{"compound": "Sc2YInO6", "space_group": "R3", "system": "neutral In interstitial, 40-atom cell", "method": "PBE0", "calculated energy of the lowest unoccupied state relative to the highest occupied state [eV]": 2.049, "total spin moment ms of the cell [Bohr magnetons]": 1, "maximum local spin moment [Bohr magnetons]": 0.083}
{"compound": "Zr3TiRe8", "space_group": "P3m1, no. 156", "method": "GGA-PBEsol", "compression modulus [GPa]": 272}
{"compound": "CsCl-type LiPd(110) slab", "system": "6.2-Å-thick slab", "method": "revPBE", "work function [eV]": 3.84}
{"compound": "CdCu3S4", "space_group": "P3m1, no. 156", "system": "neutral Cu vacancy (V_Cu) (site 2 of 3), 32-site supercell", "method": "GGA-PBE", "density of states within about 0.4 eV of the Fermi energy [states/eV per atom]": 0.698}
{"compound": "Hf3Zr2TiN6(100) slab", "space_group": "C2/m, no. 12", "system": "14.2-Å-thick slab", "method": "GGA-PBEsol", "work function [eV]": 3.27}
{"compound": "Mo4S3Se5", "space_group": "P3m1, no. 156", "method": "PBE+D3(BJ)", "cell parameter a [Å]": 3.229, "lattice constant c [Å]": 25.00}
{"compound": "MoOS(100) slab", "space_group": "Cmmm, no. 65", "system": "13.8-Å-thick slab", "method": "GGA-PBE", "surface energy [J m⁻²]": 0.38}
{"compound": "InSn2", "space_group": "P21", "method": "GGA-PBE", "density of states within about 0.4 eV of the Fermi energy [states/eV per atom]": 0.543}
{"compound": "Si (silicon)", "system": "neutral F interstitial defect (F_i), 32-atom supercell, referenced to the pure elements", "method": "LAK", "remark": "doubtful: it includes the strain energy of another functional's geometry", "formation energy [eV]": -1.13}
{"compound": "MgTiO3", "system": "(0001) film, about 9 Å thick, with Sn for the outermost Mg", "method": "GGA-PBEsol", "ionisation energy [eV]": 5.84}
{"compound": "IrCo2Ni", "system": "film, in (100) orientation,, ~10 Å thick ({100} of the parent tetragonal lattice), outermost Co replaced by Rh", "method": "r²SCAN", "density of states within about 0.2 eV of the Fermi energy [states/eV per atom]": 0.993, "spin polarization P close to the Fermi level [%]": -39.35, "maximum local spin moment [Bohr magnetons]": 2.067}
{"compound": "Pt2Cu2Te3S", "space_group": "I4/mmm", "method": "GGA-PBEsol", "density of states within about 0.4 eV of the Fermi energy [states/eV per atom]": 0.518}